First-principles data

Task: estimate the EV93 result for magnesium-site indium (In_Mg) (site 3 of 4) in Mg7 Ni1 O8 (P4/mmm) (1 out of 28).
Answer: total spin moment per cell 7.001 μ_B and maximum site-projected spin moment 1.458 μ_B

Task: estimate the r2SCAN+rVV10 result for Ca substituting for Sn in chalcopyrite CdSnP2 (I-42d) (1 in 10) (remark: doubtful: the moment doesn't fit the electron count, so bands are partly filled on this k-mesh).
Answer: total spin moment per cell 1.181 μ_B and maximum site-projected spin moment 0.095 μ_B

Task: estimate the TM result for a neutral missing phosphorus atom (v_P) in Al2 Ga1 In1 P4 (I4̄) (32 atoms per supercell) (remark: doubtful).
Answer: total spin moment per cell 0.333 μ_B and maximum site-projected spin moment 0.055 μ_B

Q: What does DFT (PBEsol) give for a neutral Ba interstitial in BaGd2O4 (Fd-3m) (28-atom cell) (remark: doubtful)?
A: The total spin moment per cell is 55.88 μ_B and the maximum site-projected spin moment is 6.820 μ_B.

Q: What does r2SCAN+rVV10 give for a neutral Nb vacancy (site 4 of 5) in Nb14WFe (P4/mmm) (32-atom cell) (remark: doubtful)?
A: The total spin moment per cell is 1.55 μ_B.

Task: estimate the DFT (r2SCAN) result for Re incorporated on the Sn sublattice in stannic sulfide (SnS₂) (I4₁/amd, No. 141) (1 in 8).
Answer: total spin moment per cell 3 μ_B and maximum site-projected spin moment 1.826 μ_B

Q: What does PBEsol+D3(BJ) give for a neutral missing antimony atom (v_Sb) (site 1 of 2) in Al5 As4 Ga1 Sb2 (P3m1) (48 atoms per supercell) (remark: doubtful: the moment doesn't fit the electron count, so bands are partly filled on this k-mesh)?
A: The total spin moment per cell is 0.585 μ_B and the maximum site-projected spin moment is 0.038 μ_B.

Q: What does optB88-vdW give for magnesium-site zinc (Zn_Mg) in F6 Mg1 Mn1 Rb2 (P4/mmm) (1 out of 4) (remark: not the ground state)?
A: The total spin moment per cell is 20 μ_B and the maximum site-projected spin moment is 4.593 μ_B.

Q: What does DFT (PBEsol) give for lanthanum-site titanium (Ti_La) in C1 La1 O1 (C2/m) (1 out of 8) (remark: doubtful)?
A: The total spin moment per cell is 0.897 μ_B and the maximum site-projected spin moment is 0.051 μ_B.

Q: What does DFT (LDA) give for thallium-site lead (Pb_Tl) (site 1 of 2) in Bi1 I6 Na1 Tl2 (R3) (with 25% lead)?
A: The total spin moment per cell is 0.999 μ_B and the maximum site-projected spin moment is 0.225 μ_B.

Task: estimate the DFT (PBEsol) result for silicon-site tungsten (W_Si) in K2NiF4-type Ca₂SiO₄ (1 out of 5).
Answer: total spin moment per cell 2 μ_B

Q: What does DFT (PBEsol) give for a neutral missing zinc atom (v_Zn) in Cr1 O5 P1 Zn1 (P1̄) (32 atoms per supercell)?
A: The total spin moment per cell is 0.000 μ_B and the maximum site-projected spin moment is 2.156 μ_B.

Q: What does r2SCAN+rVV10 give for calcium-site tantalum (Ta_Ca) in Ca1 F2 (Fm3̄m) (1 out of 8)?
A: The total spin moment per cell is 1.074 μ_B and the maximum site-projected spin moment is 0.697 μ_B.

Q: What does r2SCAN+rVV10 give for a neutral missing yttrium atom (v_Y) in tetragonal YOCl (P4/nmm) (24 atoms per supercell)?
A: The total spin moment per cell is 3 μ_B and the maximum site-projected spin moment is 0.535 μ_B.

Q: What does DFT (r2SCAN) give for Sr substituting for K in β-KP2SbSe6 (P21) (1 in 4)?
A: The total spin moment per cell is 1 μ_B and the maximum site-projected spin moment is 0.321 μ_B.

Task: estimate the r2SCAN+D3(BJ) result for a neutral O vacancy (site 2 of 3) in LiSc2RuO6 (P21/c) (40-atom cell) (remark: not the ground state).
Answer: total spin moment per cell 10 μ_B and maximum site-projected spin moment 1.708 μ_B

Q: What does PBEsol+SOC give for a neutral missing yttrium atom (v_Y) (next to 2 N and 4 O) in N1 O3 Y3 (R3̄m) (28 atoms per supercell) (remark: doubtful: the moment doesn't fit the electron count, so bands are partly filled on this k-mesh)?
A: The total spin moment per cell is 2.467 μ_B, the maximum site-projected spin moment is 0.668 μ_B and the largest orbital moment magnitude on any atom is 0.004 μ_B.

Q: What does WC give for Nb substituting for La in MgLa2GeO6 (R-3) (1 in 8)?
A: The total spin moment per cell is 2 μ_B and the maximum site-projected spin moment is 1.499 μ_B.

Task: estimate the vdW-DF result for cobalt-site zinc (Zn_Co) in Co4 Cu1 Nb1 (F4̄3m) (1 out of 16) (remark: doubtful).
Answer: total spin moment per cell 10.49 μ_B

Task: estimate the r2SCAN+rVV10 result for bismuth-site chromium (Cr_Bi) in mullite-type Bi₂Al₄O₉ (1 out of 4).
Answer: total spin moment per cell 3 μ_B and maximum site-projected spin moment 2.447 μ_B

Task: estimate the DFT (PBEsol) result for selenium-site iodine (I_Se) in Au1 Ga1 Se2 (P4₂/m) (1 out of 16) (remark: doubtful: the moment doesn't fit the electron count, so bands are partly filled on this k-mesh).
Answer: total spin moment per cell 0.522 μ_B and maximum site-projected spin moment 0.066 μ_B

Task: estimate the PBEsol+D3(BJ) result for zinc-site gold (Au_Zn) in Ba1 La2 O5 Zn1 (I4/mcm) (1 out of 4).
Answer: total spin moment per cell 1 μ_B and maximum site-projected spin moment 0.308 μ_B

Task: estimate the DFT (r2SCAN) result for a neutral missing manganese atom (v_Mn) in Ir1 Mn1 Rh1 Ta1 (I4̄m2) (32 atoms per supercell) (remark: doubtful).
Answer: total spin moment per cell 3.634 μ_B

Q: What does mBEEF give for a neutral missing silver atom (Va_Ag) in Ag1 F6 V1 (C2/m) (32 atoms per supercell)?
A: The total spin moment per cell is 1 μ_B and the maximum site-projected spin moment is 0.286 μ_B.

Task: estimate the r2SCAN+rVV10 result for bismuth-site tantalum (Ta_Bi) in rhombohedral Bi₂Te₃ (1 out of 14).
Answer: total spin moment per cell 2 μ_B and maximum site-projected spin moment 1.180 μ_B

Task: estimate the AM05 result for a neutral N interstitial in InAlN2 (Pmn21) (32-atom cell).
Answer: total spin moment per cell 1 μ_B and maximum site-projected spin moment 0.370 μ_B

Task: estimate the r2SCAN+rVV10 result for a neutral Li interstitial in BaAl2S2Se2 (Cccm) (42-atom cell).
Answer: total spin moment per cell 1 μ_B and maximum site-projected spin moment 0.096 μ_B

Task: estimate the DFT (r2SCAN) result for neutral interstitial fluorine (Fᵢ) in Co1 La1 N3 (C2/m) (30 atoms per supercell).
Answer: total spin moment per cell 1 μ_B and maximum site-projected spin moment 0.276 μ_B

Task: estimate the DFT (LDA) result for N substituting for O in BeO (F-43m) (1 in 27).
Answer: total spin moment per cell 0.999 μ_B and maximum site-projected spin moment 0.424 μ_B

Task: estimate the r2SCAN+D3(BJ)-ATM result for zinc-site copper (Cu_Zn) in N4 Ta2 Zn1 (I4₁/amd) (1 out of 4) (remark: doubtful: the moment doesn't fit the electron count, so bands are partly filled on this k-mesh).
Answer: total spin moment per cell 0.875 μ_B and maximum site-projected spin moment 0.414 μ_B

Task: estimate the DFT (r2SCAN) result for selenium-site arsenic (As_Se) (next to 3 Al) in a sheet of Al1 In1 Se3 (with 4.76% arsenic) (remark: doubtful: the moment doesn't fit the electron count, so bands are partly filled on this k-mesh).
Answer: total spin moment per cell 0.799 μ_B and maximum site-projected spin moment 0.081 μ_B

Q: What does r2SCAN+D3(BJ) give for neutral antisite thallium on the barium sublattice (Tl_Ba) in Ba2 Nb1 O6 Tl1 (R3̄) (30 atoms per supercell)?
A: The total spin moment per cell is 0.995 μ_B and the maximum site-projected spin moment is 0.228 μ_B.